A (110) slab of Ta-Nb-Mo compound Ta2NbMo3 in P4/mmm (4.5 Å thick layer) was studied in HSE (remark: doubtful: it includes the strain energy of another functional's geometry), where its γ_surf equals 3.00 J m-2.

A (010) slab of Lu-Pt compound Lu2Pt in Pnma (4.6 Å thick layer) was studied in HSEsol (remark: doubtful: it includes the strain energy of another functional's geometry), where its γ_surf equals 0.91 J m-2.

Within SOGGA, a (101)-oriented ThCr2Si2-type SmCo2Si2 surface (3.6 Å thick layer) (remark: doubtful: it includes the strain energy of another functional's geometry) is found to have a γ_surf of 2.31 J m-2.

Within LDA (VWN), a (110) slab of V-Mo compound VMo in Pm-3m (6.4 Å thick layer) (remark: doubtful: it includes the strain energy of another functional's geometry) is found to have a γ_surf of 3.25 J m-2.

Within MS-B86bl, a (11-20) slab of strontium copper silicide (Sr2CuSi) in R3m (4.2 Å thick layer) (remark: doubtful: it includes the strain energy of another functional's geometry) is found to have a γ_surf of 0.62 J m-2.

The (0001) surface of Ag3Zn3Al in P63/m (6.7 Å film) was studied in r²SCAN, where its γ_surf equals 0.92 J m-2.

Within LDA, a (110) slab of Hf-Zr-Ag compound HfZr2Ag in P4/mmm (4.4 Å thick layer) (remark: doubtful: it includes the strain energy of another functional's geometry) is found to have a γ_surf of 1.90 J m-2.

A (010) slab of Ca-Pt-Al compound CaPtAl in Pbcm (11.3 Å thick layer) was studied in GGA-PBEsol, where its γ_surf equals 1.46 J m-2.

The (001) surface of Ba4In2O in I41/amd (7.6 Å film) was studied in HSE (remark: doubtful: it includes the strain energy of another functional's geometry), where its γ_surf equals 0.46 J m-2.

Within GGA-PBEsol, a (001) slab of lanthanum nickel germanide (LaNiGe2) in Cmcm (6.3 Å thick layer) is found to have a γ_surf of 1.31 J m-2.

a (110)-oriented W2MoGe3Si3 surface in I4mm (9.2 Å thick layer) was studied in GGA-PBEsol, where its γ_surf equals 2.16 J m-2.

The (100) surface of BaIn2Ga2 in I4/mmm (9.5 Å film) was studied in r²SCAN, where its γ_surf equals 0.65 J m-2.

Within GGA-PBEsol, the (110) surface of YRhSb in F-43m (6.9 Å film) is found to have a γ_surf of 1.21 J m-2.

Within HISS, the (001) surface of pyrite-type GeN2 in Pa-3 (4.7 Å film) (remark: doubtful: it includes the strain energy of another functional's geometry) is found to have a γ_surf of 1.93 J m-2.

Within LDA, a (110) slab of Pd-Cu compound Pd4Cu5 in I4/mmm (11.3 Å thick layer) (remark: doubtful: it includes the strain energy of another functional's geometry) is found to have a γ_surf of 1.99 J m-2.

A (100) slab of rubidium gadolinium telluride (RbGdTe4) in P4/nbm (13.5 Å thick layer) was studied in GGA-PBEsol, where its γ_surf equals 0.41 J m-2.